Computed values

PBE+U run on CdAu2Gd2 (space group P4/mbm) finished: calculated gap between filled and empty bands at the mesh's k-points, which can be wider than the band gap (0 if under 0.1 eV) = 0.00 eV
DFT-PBE run on SnMg3Si2N6 (space group P31m), +2% (11-20) biaxial strain finished: volume = 12.3 Å³/atom
DFT-r2SCAN run on GeHfCSn (space group R3m) finished: density of states within about 0.2 eV of the Fermi level = 0.351 states/eV per atom, mean Fermi velocity = 7.573 10⁵ m/s
RPBE run on ZrTaTi6Si8 (space group Pmm2) (remark: doubtful: it includes the strain energy of another functional's geometry) finished: formation energy = -0.44 eV/atom
rev-vdW-DF2 run on SnCuO2 (space group P4mm), +1.5% (001) biaxial strain finished: volume = 15.5 Å³/atom
DFT-PBEsol run on Sr2HfRuO6 (space group I4/m) finished: lattice constant a = 5.616 Å, lattice constant c = 8.038 Å, density = 7.216 g/cm³, mean distance to the nearest neighbour = 2.110 Å
DFT-PBEsol run on Hg2Au2Ca3Sr3 (space group Amm2), -1% (001) biaxial strain (remark: doubtful) finished: density of states within about 0.2 eV of the Fermi level = 0.564 states/eV per atom
PET-OMat-S (machine-learned potential) run on V2La2O7 (space group Fd-3m) finished: lowest optical phonon at the zone centre (negative if imaginary) = -237.2 cm⁻¹
DFT-PBE run on AlGaIn2P4 (space group R3m), -2.4% strain applied along the [11-20] axis finished: volume = 23.3 Å³/atom
DFT-r2SCAN run on Sb2Te3, atomically thin sheet, both in-plane lattice constants changed by -1% finished: ionization energy = 4.83 eV
MACE-MPA-0 (machine-learned potential) run on Co3Ru3WTa (space group P4mm) finished: formation energy = -0.09 eV/atom
DFT-PBE run on Y2SeTe2 (space group P-6m2) finished: elastic Debye temperature = 171.7 K